Simulation summary

G0W0@ωB97X-D3(BJ)//ωB97X-D3(BJ) gives gaseous Al(OiPr)3 (name: triisopropoxoaluminium) (remark: not checked against measurements) an ionization energy of occupied level 8, counted from the highest, degenerate levels grouped of 14.2 eV, an ionization energy of occupied level 9, counted from the highest, degenerate levels grouped of 14.8 eV, an ionization energy of occupied level 10, counted from the highest, degenerate levels grouped of 15.5 eV, an ionization energy of occupied level 11, counted from the highest, degenerate levels grouped of 15.8 eV, an ionization energy of occupied level 12, counted from the highest, degenerate levels grouped of 16.0 eV and an ionization energy of occupied level 13, counted from the highest, degenerate levels grouped of 16.3 eV.